{"compound": "Ta2NbN3", "space_group": "P3, no. 143", "system": "Mo incorporated on the Nb sublattice (3-fold site), 1-in-6 replacement", "method": "MACE-MPA-0 (machine-learned potential)", "ΔE_sub [eV]": 1.07}
{"compound": "SnSiO4", "space_group": "Cmmm", "system": "N substituting for O (3-fold site), 1 in 16", "method": "SevenNet-0 (machine-learned potential)", "ΔE_sub [eV]": 4.53}
{"compound": "WMoSe2Te2", "space_group": "P3m1, no. 156", "system": "Cr incorporated on the W sublattice, 1-in-4 replacement", "method": "PET-OMat-S (machine-learned potential)", "remark": "doubtful: it includes the strain energy of another functional's geometry", "ΔE_sub [eV]": 0.05}
{"compound": "Ga4NAs2Sb", "space_group": "Pmm2, no. 25", "system": "Cd incorporated on the Ga sublattice (next to 2 N), 1-in-16 replacement", "method": "r²SCAN", "ΔE_sub [eV]": -0.21}
{"compound": "KCl", "space_group": "Pm-3m", "system": "Cs substituting for K, 1 in 16", "method": "LDA", "ΔE_sub [eV]": 0.08}
{"compound": "Ge5Si3", "space_group": "R3m", "system": "B substituting for Si (site 1 of 3), 1 in 12", "method": "PBEsol", "ΔE_sub [eV]": 0.94}
{"compound": "HfZr4C2N3", "space_group": "Cm, no. 8", "system": "O incorporated on the C sublattice (next to 2 Hf and 4 Zr), 1-in-6 replacement", "method": "SevenNet-l3i5 (machine-learned potential)", "ΔE_sub [eV]": -3.08}
{"compound": "TiMoS2Se2", "space_group": "P-6m2", "system": "Br substituting for S, 1 in 8", "method": "MACE-MPA-0 (machine-learned potential)", "remark": "doubtful: it includes the strain energy of another functional's geometry", "ΔE_sub [eV]": -0.72}
{"compound": "NiCu2", "space_group": "Fm-3m, no. 225", "system": "Al incorporated on the Ni sublattice, 1-in-8 replacement", "method": "r²SCAN", "ΔE_sub [eV]": -0.78}
{"compound": "Hf2TiN3", "space_group": "C2/m, no. 12", "system": "C incorporated on the N sublattice (site 2 of 2), 1-in-15 replacement", "method": "MACE-MPA-0 (machine-learned potential)", "ΔE_sub [eV]": 1.22}
{"compound": "RbMgBO3", "space_group": "P6_3/mmc, no. 194", "system": "Si incorporated on the B sublattice, 1-in-6 replacement", "method": "PBEsol+D3(BJ)", "remark": "doubtful: it includes the strain energy of another functional's geometry", "ΔE_sub [eV]": 1.80}
{"compound": "Si3C", "space_group": "P-4m2, no. 115", "system": "P incorporated on the Si sublattice (next to 4 Si), (001)-oriented, in-plane biaxial strain of +1.2%, 1 of 24 sites doped", "method": "PET-OMat-S (machine-learned potential)", "ΔE_sub [eV]": -0.78}
{"compound": "Cd6SSe5", "space_group": "R3", "system": "Cu substituting for Cd (site 1 of 4), 1 in 12", "method": "r²SCAN", "ΔE_sub [eV]": 1.82}
{"compound": "fluorite-type TiH2", "system": "Sn incorporated on the Ti sublattice, 1-in-16 replacement", "method": "r²SCAN", "ΔE_sub [eV]": 5.04}
{"compound": "W2S3Se", "space_group": "C2/m, no. 12", "system": "Fe incorporated on the W sublattice (next to 4 S and 2 Se), 1-in-8 replacement", "method": "r2SCAN+rVV10", "remark": "doubtful: it includes the strain energy of another functional's geometry", "ΔE_sub [eV]": 2.79}
{"compound": "CaY2Te2Se2", "space_group": "P2/m", "system": "As substituting for Se, 1 in 8", "method": "r²SCAN", "remark": "doubtful: it includes the strain energy of another functional's geometry", "ΔE_sub [eV]": 2.60}
{"compound": "ScInN2", "space_group": "Pmn21", "system": "O substituting for N (next to 1 In and 3 Sc), 1 in 16", "method": "r²SCAN", "ΔE_sub [eV]": -2.38}
{"compound": "TaNbS3Se", "space_group": "P3m1", "system": "Sb substituting for Nb, 1 in 4", "method": "PBE+D3(BJ)", "ΔE_sub [eV]": 4.03}
{"compound": "Al2AsSb", "space_group": "R3m, no. 160", "system": "Zn incorporated on the Al sublattice (next to 3 As and 1 Sb), 1-in-14 replacement", "method": "LDA", "ΔE_sub [eV]": 0.70}
{"compound": "ferroelectric LiNbO3", "space_group": "R3c", "system": "Hg substituting for Li, 1 in 8", "method": "PBEsol", "ΔE_sub [eV]": 5.57}
{"compound": "Ge2Si", "space_group": "P3m1, no. 156", "system": "As incorporated on the Si sublattice (site 3 of 4), 1-in-12 replacement", "method": "PET-OMAD-S (machine-learned potential)", "ΔE_sub [eV]": 0.47}
{"compound": "Hg2ZnTe3", "space_group": "P1, no. 1", "system": "Sb incorporated on the Te sublattice (site 5 of 6), 1-in-12 replacement", "method": "MACE-MPA-0 (machine-learned potential)", "ΔE_sub [eV]": 0.78}
{"compound": "Ni2ZrTiO6", "space_group": "R3, no. 146", "system": "Sb incorporated on the Ni sublattice (site 1 of 2), 1-in-8 replacement", "method": "PBE", "ΔE_sub [eV]": 0.59}
{"compound": "GeSi15", "space_group": "Amm2, no. 38", "system": "In incorporated on the Si sublattice (site 4 of 8), 1-in-30 replacement", "method": "WC", "remark": "doubtful: it includes the strain energy of another functional's geometry", "ΔE_sub [eV]": 1.29}
{"compound": "Ge3Si5", "space_group": "Pmm2, no. 25", "system": "Sn incorporated on the Ge sublattice (site 1 of 3), 1-in-12 replacement", "method": "PBEsol", "remark": "doubtful", "ΔE_sub [eV]": 0.42}
{"compound": "WMoSe4", "space_group": "P-6m2, no. 187", "system": "Nb incorporated on the Mo sublattice, (0001)-oriented, in-plane biaxial strain of -1.2%, 1 of 4 sites doped", "method": "PBE+D3(BJ)", "ΔE_sub [eV]": -0.32}
{"compound": "Ge3As4", "space_group": "I-43d", "system": "Al substituting for Ge, 1 in 12", "method": "PBE+rVV10L", "remark": "doubtful: it includes the strain energy of another functional's geometry", "ΔE_sub [eV]": -0.32}
{"compound": "Ti3Co3Ge2Si", "space_group": "P3, no. 143", "system": "Sb incorporated on the Ge sublattice (next to 3 Co and 6 Ti), 1-in-6 replacement", "method": "LDA", "remark": "doubtful: it includes the strain energy of another functional's geometry", "ΔE_sub [eV]": 0.95}
{"compound": "half-Heusler LuNiSb", "space_group": "F-43m", "system": "Zr substituting for Lu, 1 in 8", "method": "PBEsol", "ΔE_sub [eV]": 0.45}
{"compound": "TlBi2", "space_group": "P6/mmm, no. 191", "system": "Cd incorporated on the Tl sublattice, 1-in-12 replacement", "method": "SevenNet-l3i5 (machine-learned potential)", "ΔE_sub [eV]": 0.14}
{"compound": "Mg2CdO3", "space_group": "P-3m1, no. 164", "system": "N incorporated on the O sublattice (next to 3 Cd and 3 Mg), 1-in-12 replacement", "method": "r²SCAN", "ΔE_sub [eV]": 5.37}
{"compound": "WMoS2Se2", "space_group": "P-6m2", "system": "Fe substituting for Mo, 1 in 4", "method": "PBE+D3(BJ)", "ΔE_sub [eV]": 2.81}